At the DFT-r2SCAN level, an O dangling bond with one Si backbond near the interface of SiO2 on Si0.5Ge0.5(001) pseudomorphic to Si (5.3 Å into the amorphous SiO2 from interface 1, total charge 0, reaction: O-H + H′2 → O-H′ + HH′) (remark: one path at one site in one model; the products have a lower arrangement; the same calculation in HSE06 missed its lab check) shows a backward barrier of 2.81 eV.